First-principles data

[r²SCAN with HSE06 band edges] Sm2CoScO6 (space group P21/c), hydrogen interstitial (H_i): emission width at 300 K (hole capture at charge 0) = 0.70 eV
[r²SCAN+rVV10 with HSE06 band edges] PdGeO4 (space group C2/m), oxygen-site fluorine (F_O), Wyckoff position 4i (0.11, 0, 0.38): emission width at 300 K (hole capture at charge 0) = 0.54 eV
[r²SCAN with HSE06 band edges] CaV2O6 (space group C2/m), vanadium-site silicon (Si_V) (remark: further charges may be stable): emission width at 300 K (electron capture at charge 0) = 0.69 eV
[r²SCAN+rVV10 with HSE06 band edges] K6Na3GaSb4 (space group P63/mmc), antimony vacancy (V_Sb), on the 2a site, fractional coordinates 0, 0, 0 (remark: further charges may be stable): emission width at 300 K (hole capture at charge +1) = 0.24 eV
[HSE06] cubic Y2O3, oxygen-site fluorine (F_O) (remark: further charges may be stable): emission width at 300 K (hole capture at charge 0) = 0.68 eV
[HSE06] cubic In2O3, indium-site tungsten (W_In), on the 24d position, fractional coordinates 0.28, 0, 0.25: emission width at 300 K (hole capture at charge +2) = 0.67 eV
[r²SCAN with HSE06 band edges] CaGa2O4 (space group P21/c), Li on Ca's site, site 4e at 0.46 0.24 0.15: emission width at 300 K (electron capture at charge 0) = 0.82 eV
[r²SCAN with HSE06 band edges] YAG (Y3Al5O12) (space group Ia-3d), Ta on Y's site: emission width at 300 K (hole capture at charge +1) = 0.66 eV
[r²SCAN with HSE06 band edges] YCo3O6 (space group C2/m), cobalt-site vanadium, Wyckoff site 4h, x = 0, y = 0.17, z = 0.5: emission width at 300 K (hole capture at charge 0) = 0.42 eV
[r²SCAN with HSE06 band edges] LiH (space group Fm-3m), hydrogen vacancy (V_H): emission width at 300 K (hole capture at charge 0) = 0.73 eV
[r²SCAN with HSE06 band edges] MgP2O6 (space group C2/c), magnesium self-interstitial (Mg_i) (remark: further charges may be stable): emission width at 300 K (hole capture at charge 0) = 0.86 eV
[r²SCAN with HSE06 band edges] Na5Hf2F13 (space group C2/m), F vacancy, site 8j at 0.13 0.27 0.93 (remark: further charges may be stable): emission width at 300 K (hole capture at charge 0) = 0.86 eV
[r²SCAN+rVV10 with HSE06 band edges] InAlSb2 (space group R3m), O on Sb's site, site 3a at 0 0 0.62: emission width at 300 K (electron capture at charge +1) = 0.20 eV
[r²SCAN+rVV10 with HSE06 band edges] K2AgSbS4 (space group Pnn2), potassium vacancy (V_K), site 2b, x/a = 0, y/b = 0.5, z/c = 0.34 (remark: further charges may be stable): emission width at 300 K (electron capture at charge 0) = 0.37 eV
[HSE06] TiSn3O8 (space group Immm), oxygen-site fluorine (F_O), Wyckoff site 8m, x = 0.24, y = 0, z = 0.19 (remark: further charges may be stable): emission width at 300 K (hole capture at charge 0) = 0.69 eV
[r²SCAN with HSE06 band edges] LaSbO4 (space group P21/c), oxygen vacancy (V_O), crystallographic site 4e, x/a = 0.09, y/b = 0.12, z/c = 0.33 (remark: further charges may be stable): emission width at 300 K (hole capture at charge +1) = 0.75 eV
[r²SCAN with HSE06 band edges] Mg2SiO4 (space group Fd-3m), magnesium vacancy (V_Mg): emission width at 300 K (electron capture at charge -1) = 0.82 eV
[r²SCAN with HSE06 band edges] Ba2CaC6O6N6 (space group R-3), calcium-site manganese (Mn_Ca) (remark: further charges may be stable): emission width at 300 K (electron capture at charge +1) = 0.80 eV
[r²SCAN+rVV10 with HSE06 band edges] Ba5Se4S (space group Immm), selenium-site nitrogen (N_Se), crystallographic position 4j, x/a = 0.5, y/b = 0, z/c = 0.1: emission width at 300 K (hole capture at charge -1) = 0.42 eV
[r²SCAN with HSE06 band edges] AgZnPO4 (space group P21/c), oxygen self-interstitial (O_i): emission width at 300 K (hole capture at charge -1) = 0.51 eV
[r²SCAN with HSE06 band edges] TmAcWO6 (space group P312), Mn on W's site: emission width at 300 K (electron capture at charge -1) = 0.59 eV
[r²SCAN with HSE06 band edges] Zr2WO4(PO4)2 (space group Pbcn), Zr on W's site: emission width at 300 K (electron capture at charge -1) = 0.78 eV
[r²SCAN with HSE06 band edges] ZrO2 (space group Pca21), zirconium-site molybdenum (Mo_Zr): emission width at 300 K (electron capture at charge +1) = 0.64 eV
[r²SCAN with HSE06 band edges] Mg5SeS4 (space group I4/mmm), magnesium-site iron (Fe_Mg), on the 2a site, fractional coordinates 0, 0, 0: emission width at 300 K (electron capture at charge +1) = 0.37 eV
[r²SCAN with HSE06 band edges] K2NiF4-type Ca2SiO4, calcium-site lithium (Li_Ca) (remark: further charges may be stable): emission width at 300 K (electron capture at charge 0) = 0.72 eV
[r²SCAN with HSE06 band edges] Li8N2Te (space group I41md), tellurium vacancy (V_Te): emission width at 300 K (electron capture at charge +1) = 0.41 eV
[r²SCAN with HSE06 band edges] ZnTi(BO3)2 (space group P21/c), zinc-site lithium (Li_Zn) (remark: further charges may be stable): emission width at 300 K (electron capture at charge 0) = 0.80 eV
[r²SCAN with HSE06 band edges] Na14Cd2O9 (space group P-3), sodium vacancy (V_Na), 2c lattice site at (0, 0, 0.25) in reduced coordinates (remark: further charges may be stable): emission width at 300 K (electron capture at charge 0) = 0.52 eV
[r²SCAN+rVV10 with HSE06 band edges] CdAlAsSe (space group R3m), selenium-site fluorine (F_Se): emission width at 300 K (hole capture at charge -1) = 0.32 eV
[r²SCAN with HSE06 band edges] Al2CS (space group P-4m2), aluminum-site iron (Fe_Al): emission width at 300 K (hole capture at charge 0) = 0.33 eV
[r²SCAN with HSE06 band edges] K2ZrGe2O7 (space group C2/c), germanium on the zirconium site (Ge_Zr) (remark: further charges may be stable): emission width at 300 K (electron capture at charge +1) = 0.78 eV
[r²SCAN with HSE06 band edges] ZnCN2 (space group I-42d), Al on Zn's site (remark: further charges may be stable): emission width at 300 K (hole capture at charge 0) = 1.03 eV